First-principles data

r2SCAN+SOC run on Au2ZnGa3 (P42/mcm) (remark: doubtful) finished: total energy with respect to the Pn-3m-ordered phase = 9.107 meV/atom
BEEF-vdW run on Ni2InSn3 (P42/mcm) (remark: doubtful: it includes the strain energy of another functional's geometry) finished: total energy with respect to the Pn-3m-ordered phase = 5.846 meV/atom
LDA run on Au2Sn3Pb (P42/mcm) (remark: doubtful: it includes the strain energy of another functional's geometry) finished: total energy with respect to the Pn-3m-ordered phase = -8.602 meV/atom